Simulation summary

| Formula | Symmetry | System | Method | Remark | Maximum zone-center phonon frequency (no LO-TO splitting) [cm⁻¹] |
|---|---|---|---|---|---|
| tetragonal InBN2 | P-4m2, tetragonal | +0.5% axial strain in the [110] direction | LDA | without LO-TO splitting | 895 |
| AlB2-type vanadium diboride | P6/mmm, hexagonal | -1% biaxial strain parallel to (0001) | PBE | without LO-TO splitting | 957 |